First-principles data

compound; space group; system; method; result
Ta4AuC3; No. 194; In dopant on an Au site (In(Au)), 16.7% In; r2SCAN meta-GGA; "cell length a 3.135 Å; c-axis length 24.44 Å; mean distance between the dopant and its 12 nearest neighbours 3.059 Å; relative change in mean atomic volume 0.586 %"
TaRh3(0001) surface; No. 194; 6.6 Å film; optB88-vdW; workfunction 5.16 eV